Calculated properties

When SrSnTe2 (R-3m) is calculated with r2SCAN+rVV10, the volumetric mass density is 5.50 g/cm3, the energy relative to competing phases is 60 meV atom⁻¹ and the E_coh is 3.71 eV/atom.
When IrPd2Sb2Te (Pnma) is calculated with r2SCAN, the volumetric mass density is 10.38 g/cm3, the energy relative to competing phases is 128 meV atom⁻¹, the E_coh is 4.12 eV/atom and the D(E_F) is 0.52 per eV per atom.
We ran rev-vdW-DF2 on CdSn23O36 (P1) and found that its volumetric mass density is 5.49 g/cm3 and its energy relative to competing phases is 56 meV atom⁻¹.
When YGaTe (P-3m1) is calculated with r2SCAN+rVV10, the volumetric mass density is 5.56 g/cm3, the energy relative to competing phases is 197 meV atom⁻¹, the E_coh is 4.30 eV/atom and the D(E_F) is 0.24 per eV per atom.
When HfTaOs2 (Fm-3m) is calculated with r2SCAN+rVV10, the volumetric mass density is 18.86 g/cm3, the energy relative to competing phases is 74 meV atom⁻¹, the E_coh is 8.56 eV/atom and the D(E_F) is 0.73 per eV per atom.
We ran r2SCAN on Zr8Al (I4/mmm) and found that its volumetric mass density is 6.25 g/cm3, its energy relative to competing phases is 47 meV atom⁻¹, its E_coh is 5.55 eV/atom and its D(E_F) is 0.92 per eV per atom.
When Cs2ZnSe2 (I4/mmm) is calculated with r2SCAN+rVV10, the volumetric mass density is 3.66 g/cm3, the energy relative to competing phases is 152 meV atom⁻¹ and the E_coh is 2.83 eV/atom.
When Hg2Sc3Hf3SnN5 (P3m1) (no spin) is calculated with r2SCAN, the volumetric mass density is 10.05 g/cm3, the E_coh is 5.77 eV/atom and the D(E_F) is 0.251 per eV per atom.
We ran r2SCAN on Ca4Ga (Pbcm) and found that its volumetric mass density is 2.11 g/cm3, its energy relative to competing phases is 52 meV atom⁻¹, its E_coh is 2.45 eV/atom and its D(E_F) is 0.67 per eV per atom.
We ran r2SCAN on Ba2MgB6O12 (R-3) and found that its volumetric mass density is 3.84 g/cm3, its energy relative to competing phases is -4 meV atom⁻¹ and its E_coh is 6.53 eV/atom.
When TlIn2Ga2O6(AsO4) (P-1) is calculated with r2SCAN+rVV10, the volumetric mass density is 6.57 g/cm3, the energy relative to competing phases is 68 meV atom⁻¹ and the E_coh is 4.49 eV/atom.
When NaSr3SnSe3 (I-43m) is calculated with r2SCAN, the volumetric mass density is 4.32 g/cm3, the energy relative to competing phases is 65 meV atom⁻¹ and the E_coh is 3.95 eV/atom.